First-principles data

- Rh₂CdIn₃ in Fmmm: DFT-HSE06 lowest optical phonon frequency at Γ (imaginary shown as negative) 30.43 cm⁻¹
- V₈Ir in I4/mmm: AM05 N(E) within ~0.2 eV of E_F 1.113 states/eV per atom
- Zn₂SiO₄ in P3̄m1: DFT-r2SCAN (remark: doubtful) lattice thermal conductivity parallel to c (300 K) 3.225 W m⁻¹ K⁻¹
- RuSbAs in Pmn2₁: DFT-PBEsol lowest optical phonon frequency at Γ (imaginary shown as negative) 95.00 cm⁻¹
- ordered MgS₀.₅Te₀.₅ in P3m1, pressure: 2 GPa: DFT-HSE06 calculated band gap E_g 2.45 eV
- Cs₂Li₄BrCl₅ in I4̄2m: DFT-HSE06 calculated band gap E_g 6.63 eV
- Sm₃CoSn in Pm3̄m, with the lattice vectors of La₃CoSn: DFT-PBEsol (remark: doubtful) calculated band gap E_g 0.00 eV
- Ta₅Co in P2/m: DFT-r2SCAN N(E) within ~0.4 eV of E_F 0.733 states/eV per atom, spin polarization near E_F -2.43 %, highest zone-center phonon frequency of the computed cell 203.2 cm⁻¹, largest atomic spin magnetic moment 1.442 Bohr magnetons
- Pd₃In in P6₃/mmc: DFT-r2SCAN N(E) within ~0.2 eV of E_F 0.663 states/eV per atom
- Ag₂Zn in I4/mmm, -1.2% isotropic strain within the (100) plane: DFT-r2SCAN lowest optical phonon frequency at Γ (imaginary shown as negative) 88.96 cm⁻¹
- Ca₂P in Pnnm: DFT-HSE06 volume per atom 32.3 Å3/atom
- Zr₂SSeTe₂ in P3m1, uniaxial strain ∥ [112̄0]: -0.5%: vdW-DF-cx N(E) within ~0.2 eV of E_F 0.230 states/eV per atom
- ordered Sn₀.₉Si₀.₁ in R3m: M06-SX calculated band gap E_g 0.00 eV
- CsAgAsCl₆ in C2: HSE03 volume per atom 34.8 Å3/atom
- LiHg₂TlSeS₃ in Cm: DFT-PBEsol hole effective mass (harmonic mean over directions) 0.158 m_0, modulus of rigidity (Hill average) 13.88 GPa, VRH-averaged elastic modulus E 37.60 GPa, highest zone-center phonon frequency of the computed cell 371.0 cm⁻¹, mixing energy relative to LiHg₂TlS₄ and LiHg₂TlSe₄ in the I4̄2m structure 1.194 meV/atom, Poisson's ratio (Voigt–Reuss–Hill average) 0.354
- CsRb₂Ir₃S₆ in Cm, -2% isotropic strain within the (001) plane: DFT-r2SCAN (remark: without LO-TO splitting) top zone-centre optical mode 375 cm⁻¹